First-principles data

an anatase cell of 8 TiO$_{2}$ units in which indium replaces 2 of the titanium atoms and chlorine replaces 2 of the oxygen atoms (energetically preferred among the configurations studied, no residual stress, space group No. 8 (Cm), a ≤ b (ideal anatase host axes), monodomain at 0 K with strain held fixed) was studied in DFT (PBEsol) (remark: the same calculation in r2SCAN+rVV10 missed its lab check; the anatase cell is probably only metastable), where its ε$_{r}$ along a between E = −1 and +1 MV/cm equals 19.5, its change in a-axis polarization from 0 to 1 MV/cm equals 1.64 μC cm⁻² and its a-axis stored energy density U at 1 MV/cm equals 0.81 J/cm³. Within RPBE, MgZn2-type ScOs$_{2}$ (remark: not checked against measurements) is found to have a Fermi surface area (both spin channels included) of 28.3 Å⁻², an average Fermi velocity of 3.43 ×10⁵ m/s and a Fermi-level DOS per atom of 0.976 states/(eV atom). Cr incorporated on the Al sublattice in sapphire (Al$_{2}$O$_{3}$) (ground-state structure at each charge state q) was studied in HSE06 hybrid DFT (remark: the supercell may bias an open shell's anisotropy; not checked against measurements), where its formation energy shift per percent of tensile biaxial (001) strain, q = -1, at E$_{F}$ = E$_{V}$ equals -295 meV/%, its rate of change of the formation energy with uniaxial-stress tensile strain along [100], q = -1, Fermi energy at the valence band edge, lowest value over orientations equals -129 meV/% and its strain coefficient of the formation energy (tension positive) for uniaxial loading along [100] with free lateral relaxation, most positive over orientations, charge -1, Fermi level at E$_{V}$ equals -79 meV/%. Within r2SCAN meta-GGA, an O atom (bonded to 2 Ga and 1 Zn; 2.18 Å from the defect) at interstitial H (charge +1; as a hydroxyl; nearest metals Zn at 2.4 Å, In at 2.7 Å, Zn at 2.9 Å, Ga at 3.0 Å and Zn at 3.0 Å) in a-InGaZnO$_{4}$ cooled at a rate of 3 × 10¹² K/s (remark: not checked against measurements; a learned potential made the glass; includes a lasting rearrangement of the glass; without the cell's charged background, about 0.2 eV higher per unit of positive charge; with the core hole its sign may differ) is found to have an O 1s binding energy shift in the initial-state approximation, relative to the O mean in the pristine film of 0.21 eV and an initial-state O 1s core-level shift (CLS) from the same atom's binding energy in the pristine structure of -0.18 eV. An O atom (bonded to W) of intact adsorbed WOF4 on low-cristobalite SiO$_{2}$ (101) facet terminated by single silanols at 4.9/nm² (adsorbed at an areal density of 0.61/nm²) was studied in r2SCAN ΔSCF on r2SCAN+rVV10 geometries (remark: not checked against measurements), where its O 1s binding energy shift relative to O bonded to W in gas-phase WOF$_{4}$ equals -1.44 eV, its ΔBE_initial(O 1s) vs. O bonded to W in WOF$_{4}$(g) equals -0.61 eV and its screening contribution to the O 1s binding energy shift with respect to O bound to W in gaseous WOF$_{4}$ equals -0.83 eV. The reaction Ru(dmpd)2 → C14H21Ru* + H* (by C-H scission; Ru(dmpd)2 = bis(2,4-dimethylpentadienyl)ruthenium) at a full inhibitor layer of bis(dimethylamino)dimethylsilane (bound by SiMe2(NMe2)2 → SiC6H17N2* + ½ H2; 1.9 per nm²), less one molecule per cell, on bare Ru(0001) surface (1.57 nm² supercell) was studied in optB88-vdW//r2SCAN+rVV10 (remark: not checked against measurements; a higher saddle may lie on the way; a spectator ligand has slipped on or left its metal; an unconfirmed saddle; the inhibitors move aside, over an unknown barrier), where its apparent activation energy relative to the separated reactants equals -0.44 eV and its transition-state energy difference between the inhibited and uninhibited surfaces (inhibited − uninhibited, each at its best site) equals 2.16 eV. the gas-phase reaction HfCl(NMe2)3 → Hf(NMe2)3 + Cl was studied in a collision-limit estimate on ωB97M-V//PBE0-D3(BJ) (remark: not checked against measurements), where its maximum possible log10 k∞ at 200 °C, k∞ in s⁻¹ equals -43.8, its maximum possible log10 k∞ at 300 °C, k∞ in s⁻¹ equals -33.1 and its maximum possible log10 k∞ at 400 °C, k∞ in s⁻¹ equals -25.6. Within r2SCAN+rVV10 on rev-vdW-DF2 geometries, an ordered monolayer of the alcohol C4H10O (R-OH → RO* + H*, R = butyl, H* on a surface anion) on pristine ($\bar{1}$11) facet of monoclinic-phase HfO$_{2}$ (1-molecule cell, 2.29 molecules/nm²) (remark: this kind of calculation missed its lab check; such changes were mostly too negative) is found to have a work function shift relative to the uncoated surface, from the vacuum potential step in the absence of band bending of -0.68 eV.